NiTi₂B₂ in P4/mbm, tetragonal, manganese substitutional on nickel (Mn_Ni), 1 in 8 by r²SCAN+rVV10 -> electronic density of states near the Fermi level (within about 0.4 eV) 0.571 states/eV per atom
PbBi2S4 in R-3m, sheet, 2 layers by vdW-DF-cx -> E_vac − E_VBM 6.21 eV
η-Mn3N2 in I4/mmm, (101) surface, 5.4 Å film by PBEsol (remark: not the ground state; doubtful: the cells may be in different spin or electronic states, so their differences needn't come from the stated change) -> γ_surf 1.48 J/m^2
Al₄Ir₂Mn in R3̄m, rhombohedral by HSE06 -> magnetization M 0.50 μ_B/atom
SrReO3 in C2/m, (110) surface, 15.6 Å film by r²SCAN -> CBM depth below vacuum 2.61 eV
Cd₂OSe in Cmc2₁, orthorhombic, (110) surface plane, 10.8 Å film by HSEsol (remark: doubtful: the cells may differ in a second way, such as a distortion that only some of them made, so their differences needn't come from the stated change) -> calculated energy band gap 1.54 eV
Sb₆STe₈, neutral tellurium vacancy (V_Te) (site 2 of 3) in a sheet, 30-atom cell by HLE17 (remark: doubtful) -> CBM depth below vacuum 5.40 eV
Ti₂CSi MAX phase, neutral carbon self-interstitial (Cᵢ), 32-atom cell, from the pure elements by optB88-vdW (remark: doubtful: it includes the strain energy of another functional's geometry) -> E_form 0.73 eV
FeMn₄Ge₃ in P3̄1m, trigonal, neutral germanium vacancy (V_Ge), 32-atom cell by HSEsol -> electronic density of states near the Fermi level (within about 0.4 eV) 0.316 states/eV per atom, electron spin polarization in an energy window around EF -25.78 %, total spin moment per cell 68 μB, largest single-site spin moment (m_max) 4.060 μB
NiTaHf₂ in P4/mmm, tetragonal, (110) surface plane, 8.8 Å film by r²SCAN+rVV10 -> electronic density of states near the Fermi level (within about 0.2 eV) 1.111 states/eV per atom
RhPdAs, (100) film, about 8 Å thick (on the ordered crystal's own axes), with Co for the outermost Rh by HSE06 -> magnetization M 0.35 μ_B/atom
V6RhPd in Pm-3 by HISS -> electronic density of states near the Fermi level (within about 0.4 eV) 0.686 states/eV per atom